Computed values

Task: estimate the harmonic transition-state theory on r2SCAN+rVV10//rev-vdW-DF2 result for the reaction Al(N(CH3)2)3* → Al(N(CH3)2)2* + N(CH3)2* on Al/Ni-terminated NiAl(110) precovered with 2.4 Me-amd per nm² (1.64 nm² cell, Me-amd: N,N'-dimethylacetamidinate) (remark: the same calculation in rev-vdW-DF2 missed its lab check on clean surfaces' barriers; the saddle has no imaginary mode on a rigid slab; any barrier to entering the layer is left out; may be too fast, as any rise to the separated fragments isn't counted).
Answer: log10 of the reaction probability per collision from the gas (300 °C, if the layer doesn't block it) -0.4

Q: What does ωB97M-V//ωB97X-D3(BJ) give for the association complex formed by RhCl3 and SiH2I2 in the gas phase before they exchange ligands to yield RhCl2I and SiH2ClI (2S+1 = 1) (remark: not checked against measurements; a ground state's spin is unsure)?
A: The enthalpy at 298 K relative to the separated reactants is -93.4 kJ/mol.